compound	space group	theory	result
TaCrB3	Cmcm	r2SCAN meta-GGA	mean Bader charge (Ta) 1.57 e; mean Bader charge (Cr) 0.90 e; mean Bader charge (B) -0.82 e
HfCo4Ir	F-43m	r2SCAN meta-GGA	states at Fermi level with spin-orbit coupling 0.81 per eV per atom; cohesive energy with spin-orbit coupling 5.44 eV/atom
ScSbTe	Pnma	r2SCAN + spin-orbit coupling	valence spin splitting 0.00 meV; valence spin splitting coefficient α 0.00 eV Å; conduction spin splitting 0.00 meV; conduction spin splitting coefficient α 0.00 eV Å
C9H9NO2S	P-1	r2SCAN + spin-orbit coupling	valence spin splitting 0.00 meV; valence spin splitting coefficient α 0.00 eV Å; conduction spin splitting 0.00 meV; conduction spin splitting coefficient α 0.00 eV Å